* Ru(0001) with a quarter monolayer of atomic oxygen adsorbed at hcp hollows in a (2×2) arrangement, surface Ru atom (bonded to 9 Ru, and to Cl of the adsorbate; 1.2 Å below the adsorbate-free surface's top heavy atom) beside intact adsorbed Si(nPr)Cl3, 0.99 nm⁻² coverage: r2SCAN+rVV10 (remark: at best metastable, as a reacted form is lower) shortest Ru–Ru bond 2.58 Å, max. Ru-Ru bond distance 2.72 Å, surface–adsorbate Ru–Cl bond length 2.62 Å